First-principles data

When a surface Ru atom (bonded to 6 Al and 4 Ru, and to Si of the adsorbate; 0.1 Å below the adsorbate-free surface's top heavy atom) beside intact adsorbed SiF4 on RuAl(110) (clean surface) (areal coverage of 1.00 per square nanometer) is calculated with r2SCAN ΔSCF on r2SCAN+rVV10 geometries (remark: its lab check passed, but had no case like this; partly dissociated, with a bond stretched by over 18%; at best metastable, as a reacted form is lower), the ΔBE(Ru 3d5/2) vs. the substrate peak is 0.10 eV, the initial-state term of ΔE_B(Ru 3d5/2) relative to the substrate line is 0.10 eV and the final-state term of ΔE_B(Ru 3d5/2) relative to the substrate peak is 0.00 eV.